First-principles data

α-cristobalite SiO2(101) at a single-silanol coverage of 4.9 groups/nm², etch step (*NH)SiF(CH3)2 + HF(g) → *NH2 + SiF2(CH3)2(g) (HF breaking the last Si-N back bond), 1.63 nm² slab model | HSE06-D3(BJ)//r²SCAN+rVV10 with a CCSD(T) cluster correction (remark: not checked against measurements) | pre-reaction adsorption energy (negative = favorable): -0.28 eV | net energy change from isolated reactants to isolated products: -0.50 eV | relative energy of the adsorbed product state (separated reactants = 0): -0.96 eV | E_des of the gaseous product: 0.46 eV
the aqueous cleavage of the Al-N bond of Al(OH)2(H2O)-NHAl(OH)2(H2O) (a cluster model of AlN) by H3PO4, 3 further explicit waters, etchant at 1 mol/L, a path on which the metal first binds the new group | ωB97M-V/C-PCM//B3LYP-D4 (remark: this method missed its lab check; the metal has fewer neighbors than in many solids, so may react far more easily than its film; the metal may hold too few waters; ωB97M-V's barriers on metals are below measured ones; forms with a further bridge, which can be much lower, were left out) | Gibbs energy of activation at 25 °C taken as the largest increase from the reactants or any preceding minimum: 60.0 kJ/mol | base-10 logarithm of the per-bond Eyring rate in s⁻¹ at 25 °C and an etchant concentration of 1 mol L⁻¹: 2.3
hydroxylated hexagonal La2O3(0001) surface at a coverage of 10.0 OH nm⁻², Ti atom (in C4H13N2OTi; bonded to O and 2 N, and to 2 O of the surface) of the adsorbed product of the step O-Ti(NMe2)3* + H2O → O-Ti(NMe2)2(OH)* + HNMe2 (earlier: Ti(NMe2)4 binds at O-H and loses NMe2 as HNMe2), coverage 0.83 × 10¹⁴ cm⁻² | r²SCAN on r²SCAN+rVV10 geometries (remark: one of several forms of this termination; the surface is metastable, as it has a lower form; the product may have lower forms) | Bader charge on Ti in the ground state: 2.16 e
Ge(100) 2×1 with both atoms of every dimer bearing one H, after 4.7 HCl per nm² have adsorbed, reaction HCl(g) → HCl(surface, split or whole), A = 1.28 nm² per surface cell | rev-vdW-DF2//r²SCAN+rVV10 (remark: r2SCAN+rVV10 missed its lab check on metals; a rebuilt layer, which a real surface needn't reach) | avg. reaction energy, zero to current coverage: -0.42 eV | mean reaction energy between 3.1 nm⁻² and this coverage: -0.40 eV
vapor-phase oxidative addition (OA) step Mo(CH2CHCHCH2)2 + CH4 → MoH(CH2CHCHCH2)2(CH3) | r²SCAN-D4//ωB97X-D3(BJ) (remark: the same calculation in ωB97M-V missed its lab check on activation energies) | activation enthalpy ΔH‡ at 298 K for the triplet pathway from isolated reactants: 95.0 kJ/mol
Si-N cleavage by F⁻(aq) + NH4⁺(aq) in SiH(OH)2-NHSiH3 (SiN cluster model), with 3 extra water molecules treated explicitly, 1 mol L⁻¹ preassembled etchant, via an associative pathway | LC-ωPBE-D3(BJ)/SMD//B3LYP-D4 (remark: this method missed its lab check) | ΔG of the product complex vs. separated reactants (25 °C): -5.5 kJ/mol
(110) facet of ZnF2, top Zn atom (originally bonded to 5 F) carrying 1 tfac (the surface has 1 F fewer; tfac = trifluoroacetylacetonate), A = 1.65 nm² per surface cell | r²SCAN+rVV10 | Bader charge on Zn: 1.53 e | total Bader charge of the ligands: -0.70 e | Δz(Zn), outward positive: 0.17 Å | shortest surface bond of the Zn atom: 2.04 Å | number of unbroken bonds between the Zn atom and the surface: 5
β-Si3N4(0001) surface terminated with 6.0 NH2 and 6.0 NH per nm², band of the symmetric N-H stretch of weakly hydrogen-bonded NH2 bonded to Si (4 modes per cell) at the reacting site before the step N-H* + HfCl4 → N-HfCl3* + HCl, A_cell = 1.5 nm² | DFT-PBEsol (remark: such values missed their lab check in r2SCAN+rVV10) | intensity-weighted ⟨ν̃_harm⟩: 3367 cm-1